Computed values

Ba2Rh3Bi5 [No. 72]
functional: r2SCAN+rVV10
energy of formation: -0.52 eV per atom

YMg2MnH8 [No. 164]
functional: r²SCAN
energy of formation: -0.40 eV per atom

MgTiIrZn [No. 216]
functional: r²SCAN
energy of formation: -0.50 eV per atom

HfTaCAs [P-6m2]
functional: r²SCAN
energy of formation: -0.91 eV per atom